First-principles data

At the ensemble Monte Carlo (on r2SCAN's valleys corrected by HSE06) level, AgZn2InS4 (space group I-4, tetragonal) (bands: hse06, direction: fastest, kelvin: 300, field: 100, length: 50) shows a maximum drift velocity of electrons of 1.84 10⁷ cm/s, a field at which electrons reach 90% of their maximum velocity of 45 kV/cm, a field at the electrons' peak velocity of 60 kV/cm, a fall of the electrons' velocity between the field of its maximum and twice that field of 28 %, a drift velocity of electrons at 100 kV/cm of 1.48 10⁷ cm/s and a mean energy of electrons at 100 kV/cm of 0.643 eV. At the ensemble Monte Carlo (on r2SCAN's valleys corrected by HSE06, with an input set by hand) level, Ca2CdP2 (space group Cmc21, orthorhombic) (bands: hse06, direction: fastest, kelvin: 300, field: 100, length: 50, height: 0.5) (remark: with an input chosen by hand) shows a maximum drift velocity of electrons of 1.53 10⁷ cm/s, a field at which electrons reach 90% of their maximum velocity of 81 kV/cm, a fall of the electrons' velocity between the field of its maximum and twice that field of 20 %, a drift velocity of electrons at 100 kV/cm of 1.49 10⁷ cm/s, a mean energy of electrons at 100 kV/cm of 0.126 eV and a mean velocity of electrons over their first 50 nm at 100 kV/cm of 1.47 10⁷ cm/s. At the ensemble Monte Carlo (on r2SCAN's valleys corrected by HSE06) level, AgCdGaTe3 (space group Cc, monoclinic) (bands: hse06, direction: fastest, kelvin: 300, field: 100, length: 50) shows a maximum drift velocity of electrons of 1.41 10⁷ cm/s, a fall of the electrons' velocity between the field of its maximum and twice that field of 34 %, a drift velocity of electrons at 100 kV/cm of 0.40 10⁷ cm/s and a mean velocity of electrons over their first 50 nm at 100 kV/cm of 4.46 10⁷ cm/s. At the ensemble Monte Carlo (on r2SCAN's valleys corrected by HSE06, with an input set by hand) level, BaAl2Te4 (space group P4/nbm) (bands: hse06, direction: fastest, kelvin: 300, field: 100, length: 50, screening: 0.069) (remark: with an input chosen by hand) shows a maximum drift velocity of electrons of 0.95 10⁷ cm/s, a field at which electrons reach 90% of their maximum velocity of 65 kV/cm, a field at the electrons' peak velocity of 91 kV/cm, a fall of the electrons' velocity between the field of its maximum and twice that field of 22 %, a drift velocity of electrons at 100 kV/cm of 0.95 10⁷ cm/s and a mean energy of electrons at 100 kV/cm of 0.250 eV. At the ensemble Monte Carlo (on r2SCAN's valleys corrected by HSE06) level, CdZn2O3 (space group Cc, monoclinic) shows a maximum drift velocity of electrons of 2.79 10⁷ cm/s, a field at which electrons reach 90% of their maximum velocity of 120 kV/cm, an electron mobility along the field by Monte Carlo of 840 cm²/(V s) and a mean velocity of electrons over their first 50 nm at 300 kV/cm of 3.65 10⁷ cm/s. At the ensemble Monte Carlo (on r2SCAN's valleys corrected by HSE06) level, orthorhombic La2Ti2O7 (space group Cmc21, orthorhombic) (remark: with imaginary phonons left out) shows a maximum drift velocity of electrons of 0.87 10⁷ cm/s, a field at which electrons reach 90% of their maximum velocity of 1800 kV/cm, an electron mobility along the field by Monte Carlo of 15 cm²/(V s), a mean energy of electrons at 300 kV/cm of 0.048 eV, a mean velocity of electrons over their first 50 nm at 300 kV/cm of 0.333 10⁷ cm/s and a drift velocity of electrons at 300 kV/cm of 0.34 10⁷ cm/s. According to Monte Carlo on r2SCAN's valleys, AgMg2AlTe4 (space group I-42m) (bands: r2scan, direction: fastest, kelvin: 300, field: 20, length: 50) has a maximum drift velocity of electrons of 1.26 10⁷ cm/s, a field at which electrons reach 90% of their maximum velocity of 23 kV/cm, a field at the electrons' peak velocity of 34 kV/cm, a fall of the electrons' velocity between the field of its maximum and twice that field of 21 %, a drift velocity of electrons at 20 kV/cm of 1.03 10⁷ cm/s and a mean energy of electrons at 20 kV/cm of 0.071 eV. At the ensemble Monte Carlo (on r2SCAN's valleys corrected by HSE06) level, Zn2SiS4 (space group I-4, tetragonal) (bands: hse06, direction: fastest, kelvin: 300, field: 100, length: 50) shows a maximum drift velocity of electrons of 1.26 10⁷ cm/s, a field at which electrons reach 90% of their maximum velocity of 89 kV/cm, a fall of the electrons' velocity between the field of its maximum and twice that field of 15 %, a drift velocity of electrons at 100 kV/cm of 1.19 10⁷ cm/s, a mean energy of electrons at 100 kV/cm of 0.134 eV and a mean velocity of electrons over their first 50 nm at 100 kV/cm of 1.18 10⁷ cm/s. At the ensemble Monte Carlo (on r2SCAN's valleys corrected by HSE06) level, Cs2SiS3 (space group C2/m, monoclinic) (remark: still rising where the simulation ends) shows a maximum drift velocity of electrons of 0.58 10⁷ cm/s. At the ensemble Monte Carlo (on r2SCAN's valleys corrected by HSE06) level, Ag2HgGeSeS3 (space group Pmn21) (bands: hse06, direction: fastest, kelvin: 300, field: 100, length: 50) shows a maximum drift velocity of electrons of 1.55 10⁷ cm/s, a field at which electrons reach 90% of their maximum velocity of 24 kV/cm, a field at the electrons' peak velocity of 32 kV/cm, a fall of the electrons' velocity between the field of its maximum and twice that field of 28 %, a drift velocity of electrons at 100 kV/cm of 0.86 10⁷ cm/s and a mean energy of electrons at 100 kV/cm of 0.906 eV. At the ensemble Monte Carlo (on r2SCAN's valleys corrected by HSE06) level, delafossite AgAlO2 (space group R-3m, rhombohedral) shows a maximum drift velocity of electrons of 2.20 10⁷ cm/s, a field at which electrons reach 90% of their maximum velocity of 260 kV/cm, an electron mobility along the field by Monte Carlo of 280 cm²/(V s), a mean energy of electrons at 300 kV/cm of 0.162 eV, a mean velocity of electrons over their first 50 nm at 300 kV/cm of 2.03 10⁷ cm/s and a drift velocity of electrons at 300 kV/cm of 2.07 10⁷ cm/s. At the ensemble Monte Carlo (on r2SCAN's valleys corrected by HSE06) level, ZrSnO4 (space group P2/c, monoclinic) (bands: hse06, direction: fastest, kelvin: 300, field: 100, length: 50) (remark: with couplings borrowed from higher states) shows a maximum drift velocity of electrons of 1.299 10⁷ cm/s, a field at which electrons reach 90% of their maximum velocity of 950 kV/cm, a drift velocity of electrons at 100 kV/cm of 0.41 10⁷ cm/s, a mean energy of electrons at 100 kV/cm of 0.046 eV, a mean velocity of electrons over their first 50 nm at 100 kV/cm of 0.40 10⁷ cm/s and an electron mobility along the field by Monte Carlo of 53 cm²/(V s). According to ensemble Monte Carlo (on r2SCAN's valleys corrected by HSE06, with an input set by hand), Ca2CdAs2 (space group Cmc21, orthorhombic) (bands: hse06, direction: fastest, kelvin: 300, field: 100, length: 50, height: 0.56) (remark: with an input chosen by hand) has a maximum drift velocity of electrons of 1.29 10⁷ cm/s, a field at which electrons reach 90% of their maximum velocity of 25 kV/cm, a field at the electrons' peak velocity of 35 kV/cm, a fall of the electrons' velocity between the field of its maximum and twice that field of 24 %, a drift velocity of electrons at 100 kV/cm of 0.82 10⁷ cm/s and a mean energy of electrons at 100 kV/cm of 0.643 eV. According to ensemble Monte Carlo (on r2SCAN's valleys corrected by HSE06, with an input set by hand), BaMgTe2 (space group Pnma) (bands: hse06, direction: fastest, kelvin: 300, field: 100, length: 50, deformation: 0.5) (remark: with an input chosen by hand) has a maximum drift velocity of electrons of 0.67 10⁷ cm/s, a field at which electrons reach 90% of their maximum velocity of 100 kV/cm, a field at the electrons' peak velocity of 130 kV/cm, a fall of the electrons' velocity between the field of its maximum and twice that field of 34 %, a drift velocity of electrons at 100 kV/cm of 0.58 10⁷ cm/s and a mean energy of electrons at 100 kV/cm of 0.125 eV. According to ensemble Monte Carlo (on r2SCAN's valleys corrected by HSE06), NaCu3TiSe4 (space group P-43m) has a maximum drift velocity of electrons of 0.24 10⁷ cm/s, a field at which electrons reach 90% of their maximum velocity of 260 kV/cm, an electron mobility along the field by Monte Carlo of 15 cm²/(V s), a mean energy of electrons at 100 kV/cm of 0.051 eV, a mean velocity of electrons over their first 50 nm at 100 kV/cm of 0.12 10⁷ cm/s and a drift velocity of electrons at 100 kV/cm of 0.12 10⁷ cm/s. According to ensemble Monte Carlo (on r2SCAN's valleys corrected by HSE06), AgCd2AlTe4 (space group I-4) (bands: hse06, direction: fastest, kelvin: 300, field: 100, length: 50) has a maximum drift velocity of electrons of 1.43 10⁷ cm/s, a fall of the electrons' velocity between the field of its maximum and twice that field of 26 %, a drift velocity of electrons at 100 kV/cm of 0.59 10⁷ cm/s and a mean velocity of electrons over their first 50 nm at 100 kV/cm of 3.79 10⁷ cm/s. According to ensemble Monte Carlo (on r2SCAN's valleys corrected by HSE06, with an input set by hand), CuAu-ordered Ga2SbAs (space group P-4m2) (bands: hse06, direction: fastest, kelvin: 300, field: 100, length: 50, height: 0.6) (remark: with an input chosen by hand) has a maximum drift velocity of electrons of 2.27 10⁷ cm/s, a field at which electrons reach 90% of their maximum velocity of 1.5 kV/cm, a field at the electrons' peak velocity of 2.3 kV/cm, a fall of the electrons' velocity between the field of its maximum and twice that field of 25 %, a mean velocity of electrons over their first 50 nm at 100 kV/cm of 6.19 10⁷ cm/s and an electron mobility along the field by Monte Carlo of 20000 cm²/(V s). At the ensemble Monte Carlo (on r2SCAN's valleys corrected by HSE06) level, chalcopyrite LiGaTe2 shows a maximum drift velocity of electrons of 0.29 10⁷ cm/s, a field at which electrons reach 90% of their maximum velocity of 190 kV/cm, an electron mobility along the field by Monte Carlo of 32 cm²/(V s), a mean energy of electrons at 20 kV/cm of 0.058 eV, a mean velocity of electrons over their first 50 nm at 20 kV/cm of 0.06 10⁷ cm/s and a drift velocity of electrons at 20 kV/cm of 0.0614 10⁷ cm/s. At the Monte Carlo on r2SCAN's valleys level, ScInS3 (space group R3c, rhombohedral) (bands: r2scan, direction: fastest, kelvin: 300, field: 100, length: 50) shows a maximum drift velocity of electrons of 0.573 10⁷ cm/s, a field at which electrons reach 90% of their maximum velocity of 570 kV/cm, a drift velocity of electrons at 100 kV/cm of 0.16 10⁷ cm/s, a mean energy of electrons at 100 kV/cm of 0.043 eV, a mean velocity of electrons over their first 50 nm at 100 kV/cm of 0.16 10⁷ cm/s and an electron mobility along the field by Monte Carlo of 18 cm²/(V s). At the ensemble Monte Carlo (on r2SCAN's valleys corrected by HSE06) level, HfSe3 (space group P21/m, monoclinic) (remark: with couplings borrowed from higher states, still rising where the simulation ends) shows a maximum drift velocity of electrons of 1.33 10⁷ cm/s. At the ensemble Monte Carlo (on r2SCAN's valleys corrected by HSE06, with an input set by hand) level, OsAsP (space group P2/m) (bands: hse06, direction: fastest, kelvin: 300, field: 100, length: 50, mass: 0.24) (remark: with an input chosen by hand) shows a maximum drift velocity of electrons of 1.19 10⁷ cm/s, a field at which electrons reach 90% of their maximum velocity of 44 kV/cm, a fall of the electrons' velocity between the field of its maximum and twice that field of 17 %, a drift velocity of electrons at 100 kV/cm of 1.09 10⁷ cm/s, a mean energy of electrons at 100 kV/cm of 0.265 eV and a mean velocity of electrons over their first 50 nm at 100 kV/cm of 1.55 10⁷ cm/s. At the ensemble Monte Carlo (on r2SCAN's valleys corrected by HSE06) level, tetragonal TlInSe2 (space group I4/mcm) shows a maximum drift velocity of electrons of 0.63 10⁷ cm/s, a field at which electrons reach 90% of their maximum velocity of 70 kV/cm, an electron mobility along the field by Monte Carlo of 68 cm²/(V s), a mean energy of electrons at 100 kV/cm of 0.484 eV, a mean velocity of electrons over their first 50 nm at 100 kV/cm of 0.75 10⁷ cm/s and a drift velocity of electrons at 100 kV/cm of 0.63 10⁷ cm/s. According to ensemble Monte Carlo (on r2SCAN's valleys corrected by HSE06), Mg4ZnSe5 (space group R3m, rhombohedral) (remark: still rising where the simulation ends) has a maximum drift velocity of electrons of 1.72 10⁷ cm/s. At the ensemble Monte Carlo (on r2SCAN's valleys corrected by HSE06) level, Si2BP (space group I-42d, tetragonal) (bands: hse06, direction: fastest, kelvin: 300, field: 100, length: 50) shows a maximum drift velocity of electrons of 1.64 10⁷ cm/s, a field at which electrons reach 90% of their maximum velocity of 23 kV/cm, a fall of the electrons' velocity between the field of its maximum and twice that field of 4 %, a drift velocity of electrons at 100 kV/cm of 1.60 10⁷ cm/s, a mean energy of electrons at 100 kV/cm of 0.262 eV and a mean velocity of electrons over their first 50 nm at 100 kV/cm of 2.02 10⁷ cm/s.